Calculated properties

1. orthorhombic As3N5 in Imm2, #44: LDA calculated bandgap energy 1.28 eV
2. Hf3ZrSe6Te2 in Pm: r²SCAN+rVV10 calculated bandgap energy 0.17 eV